Simulation summary

According to r2SCAN molecular dynamics, the recoil ejection of ZrF from the surface of fluorinated (001) surface of monoclinic ZrO2 with 7.5 bridging F per nm² (kick along the outward normal to the group ZrF as a whole with ligands that it shared with its neighbours, which has 4 Zr-O, 1 Zr-F and 1 F-Zr bonds to the surface and whose Zr lies 1.14 Å below the highest atom, 1.07 nm² cell at 0 K, one trajectory after a recoil of 12.28 eV, the departing fragment being the kicked atoms with any ligands that hung on them, less any that have broken away) (remark: may be off, as the trajectory didn't conserve energy well) has an elevation gain of the departing fragment at 149.72 fs of 3.50 Å and an elevation gain of the departing fragment at 212.71 fs of 4.02 Å. According to r2SCAN molecular dynamics, the recoil ejection of Si from the surface of reconstructed clean β-Si3N4(0001) (kick 25° from the outward normal at a random open azimuth to the Si atom, which has 3 Si-N bonds to the surface and lies 0.66 Å below the highest atom, 1.50 nm² cell at 0 K, one trajectory after a recoil of 19.74 eV, the departing fragment being the kicked atoms with any ligands that hung on them, less any that have broken away) has an elevation gain of the departing fragment at 5.54 fs of 0.57 Å, an elevation gain of the departing fragment at 10.6 fs of 1.07 Å, an elevation gain of the departing fragment at 15.83 fs of 1.57 Å, an elevation gain of the departing fragment at 21.36 fs of 2.07 Å, an elevation gain of the departing fragment at 27.48 fs of 2.55 Å and an elevation gain of the departing fragment at 34.59 fs of 3.02 Å. According to r2SCAN molecular dynamics, the recoil ejection of Hf from the surface of amorphous HfO2 with 6.7 OH per nm², then with OH replaced by Br at 3.3 per nm² (kick along the outward normal to the Hf atom, which has 5 Hf-O and 2 Hf-Br bonds to the surface and lies 3.55 Å below the highest atom, 1.19 nm² cell at 0 K, one trajectory after a recoil of 22.43 eV, the departing fragment being the kicked atoms with any ligands that hung on them, less any that have broken away) (remark: may be off, as the trajectory didn't conserve energy well; a learned potential made the glass) has an elevation gain of the departing fragment at 11.8 fs of 0.57 Å, an elevation gain of the departing fragment at 22.3 fs of 1.03 Å, an elevation gain of the departing fragment at 35.8 fs of 1.55 Å, an elevation gain of the departing fragment at 49.3 fs of 2.03 Å, an elevation gain of the departing fragment at 64.64 fs of 2.53 Å and an elevation gain of the departing fragment at 80.17 fs of 3.01 Å. According to r2SCAN molecular dynamics, the recoil ejection of Cl from the surface of initially bare Al(111), then modified (added Cl: 14.5 per nm²) (kick along the outward normal to the Cl atom, which has 1 Cl-Al bond to the surface and is outermost, 0.83 nm² cell at 0 K, one trajectory after a recoil of 4.307 eV, the departing fragment being the kicked atoms with any ligands that hung on them, less any that have broken away) has an elevation gain of the departing fragment at 254.03 fs of 3.55 Å and an elevation gain of the departing fragment at 347.09 fs of 4.00 Å.